Simulation summary

When monoclinic Mg₃Y₂Lu₂Co₂ (#10) is calculated with r²SCAN, the avg. distance from Y to its 2 NNs is 2.657 angstrom and the avg. distance from Lu to its 2 NNs is 2.764 angstrom.

When the (100) surface of UCuAs2 (P4/nmm) (5.9 Å film) is calculated with HSE06 (remark: doubtful: it includes the strain energy of another functional's geometry), the surface energy is 1.27 J/m^2.

We ran HSE06+D3(BJ) on monoclinic ZrSn₃TeS₇ (#6) and found that its electronic DOS in a window of about ±0.4 eV centered on the Fermi energy is 0.086 states/eV per atom.

When hexagonal Sr₅CaSe₆ (#189) is calculated with r²SCAN, the mh* (harmonic average over directions) is 0.404 m_e and the excess enthalpy over a mechanical mixture of P63/mmc CaSe and P63/mmc SrSe is 6.662 meV per atom.

We ran r²SCAN on F_O (site 1 of 2) in rhombohedral Ba₃MoO₆ (#148) (1 in 24) and found that its net magnetic moment of the simulation cell (spin only) is 1 Bohr magnetons and its highest spin moment of any atom is 0.460 Bohr magnetons.

We ran optB88-vdW on the (0001) surface of NbMo3 (R-3m) (3.7 Å film) (remark: doubtful: it includes the strain energy of another functional's geometry) and found that its surface energy is 2.98 J/m^2.

When Ti_Al (q = 0) in Ti₃AlCN MAX phase (#164) (48-atom cell, from the pure elements) is calculated with LDA (remark: doubtful: it includes the strain energy of another functional's geometry), the E_form is 1.08 eV.

When a two-dimensional (2D) nanosheet of monoclinic Ta₂CrS₅Se (#8) (1 layer) is calculated with HISS, the calculated bandgap energy is 0.00 eV.